Calculated properties

formula & space group & case & theory & remark & result \\
\hline
Sr2RuGa & R3m & at 4.5 GPa & HSE & - & density of states within about 0.2 eV of the Fermi level 0.715 states/eV per atom; mean Fermi velocity 4.034 10⁵ m/s \\
Mg3Hg4S5Se2 & R3m & - & r²SCAN0+SOC & - & computed smallest direct gap 1.897 eV \\
Au3AgNi2 & P4/mmm & - & MACE-MPA-0 (machine-learned potential) & - & elastic constant C44 61.61 GPa; Poisson's ratio (Hill average) 0.367; longitudinal speed of sound in a polycrystal 3.560 km/s; transverse speed of sound in a polycrystal 1.631 km/s; elastic Debye temperature 218.9 K \\
MgCdZn3S5 & R3m & - & HSE & without LO-TO splitting & top optical phonon 395 cm⁻¹ \\
IrAu3 & I4/mmm & on the lattice of IrPt3 & r²SCAN & - & mean distance to the nearest neighbour 2.764 Å; mean distance from the Au site to its 12 nearest neighbours 2.768 Å \\
In3GaAlSb5 & Cm & - & GGA-PBEsol & - & bulk modulus 46 GPa \\
Rb2SCl6 & Fm-3m & uniaxial [111] strain of +0.5% & PET-OMat-S (machine-learned potential) & - & volume 30 Å³ per atom \\
Ti6InGa & P-6m2 & on the lattice of Ti6InBi & GGA-PBEsol & without LO-TO splitting & top optical phonon 255 cm⁻¹ \\